Calculated properties

Formula, Space group, Functional, Result, measured
2H-zinc monoselenide, -, DFT-PBEsol, density ρ 5.369 g cm⁻³; mean distance to the closest neighbouring atom 2.437 Å; a 3.974 Å; length of lattice vector c 6.530 Å; mean Zn-site bond distance (CN = 4) 2.438 Å, "density 5.26 g/cm³ (wurtzite, 300 K), a = 4.01, c = 6.54 Å (wurtzite)"
trigonal CaMg2P2, P-3m1, DFT-PBEsol, density ρ 2.365 g cm⁻³; mean distance to the closest neighbouring atom 2.642 Å; a 4.216 Å; length of lattice vector c 6.870 Å; mean Mg-site bond distance (CN = 4) 2.581 Å, -